| crystal | space group | case | functional | remark | hole effective mass (harmonic mean over directions) [m₀] | experiment |
|---|---|---|---|---|---|---|
| HfSiC2 | R3m | +2% uniaxial strain along [0001], other dimensions held | GGA-PBEsol | doubtful | 1.162 | - |
| C | Fd-3m | -2% biaxial strain in the (001) plane | revPBE | - | 0.332 | unstrained C (diamond, Fd-3m): hole mass 1.1 m_e (300 K) |
| half-Heusler TiNiGe | F-43m | at 3 GPa | r²SCAN | - | 0.801 | - |
| NaTaN₂ | R3̄m | - | GGA-PBEsol | doubtful | 0.344 | - |